We ran r2SCAN-D4//ωB97X-D3(BJ) on the gas-phase dissociative electron attachment e⁻ + CF3CHO → CF3⁻ + HCO (parent molecule: trifluoroacetaldehyde) (remark: not checked against measurements) and found that its thermochemical threshold at 0 K is 1.73 eV.

When electron-impact cracking of Rh(OAc)2 gas to Rh(OAc)⁺ + OAc + 2e⁻ is calculated with ωB97M-V//ωB97X-D3(BJ) (remark: not checked against measurements), the thermochemical threshold at 0 K is 11.94 eV.

When the OH⁺ + Si(OH)2 + 2e⁻ fragmentation channel of gas-phase Si(OH)3 under electron impact is calculated with CCSD(T)//ωB97X-D3(BJ) (remark: not checked against measurements), the thermochemical threshold at 0 K is 16.31 eV.

When the polar dissociation of an isolated W(O)H molecule to WO⁺ and H⁻ by electron impact is calculated with ωB97M-V//ωB97X-D3(BJ) (remark: not checked against measurements), the thermochemical threshold at 0 K is 9.98 eV.

When the gas-phase ion-pair formation e⁻ + TaO(NH2)2 → TaO(NH2)⁺ + NH2⁻ + e⁻ is calculated with ωB97M-V//ωB97X-D3(BJ) (remark: not checked against measurements), the thermochemical threshold at 0 K is 11.22 eV.

When electron attachment to an isolated Zr(SiH3)4 molecule with dissociation into neutral Zr(SiH3)3 and the SiH3⁻ anion is calculated with CCSD(T)//ωB97X-D3(BJ) (remark: not checked against measurements), the thermochemical threshold at 0 K is 1.00 eV.

We ran ωB97M-V//ωB97X-D3(BJ) on the gas-phase ion-pair formation e⁻ + TaCl4(OSiMe3) → TaCl4⁻ + OSiMe3⁺ (rearranged) + e⁻ (remark: not checked against measurements; a ground state's spin is unsure) and found that its thermochemical threshold at 0 K is 8.87 eV.

We ran ωB97M-V//ωB97X-D3(BJ) on the gas-phase dissociative ionization e⁻ + GeHMeCl → GeMeCl⁺ + H + 2 e⁻ (remark: not checked against measurements) and found that its thermochemical threshold at 0 K is 10.56 eV.

We ran r2SCAN-D4//ωB97X-D3(BJ) on the gas-phase dissociative ionization e⁻ + Hnacnac → CH3NHCCHC(CH3)NCH3⁺ + CH3 + 2 e⁻ (parent molecule: N,N'-dimethyl-2,4-pentanediimine (enamine)) and found that its thermochemical threshold at 0 K is 10.00 eV.

We ran PBE0-D3(BJ)//ωB97X-D3(BJ) on the gas-phase dissociative ionization e⁻ + isoprene → CH3C(CH2)CHCH + H⁺ + 2 e⁻ (parent molecule: 2-methyl-1,3-butadiene) and found that its thermochemical threshold at 0 K is 18.20 eV.

We ran ωB97M-V//ωB97X-D3(BJ) on the gas-phase reaction e + GeH2FCl → GeH2F + Cl⁺ + 2e (remark: not checked against measurements) and found that its thermochemical threshold at 0 K is 17.16 eV.

We ran PBE0-D3(BJ)//ωB97X-D3(BJ) on the gas-phase ion-pair formation e⁻ + CF3CHFCF3 → i-C3F7⁺ + H⁻ + e⁻ (parent molecule: 1,1,1,2,3,3,3-heptafluoropropane) (remark: not checked against measurements) and found that its thermochemical threshold at 0 K is 13.59 eV.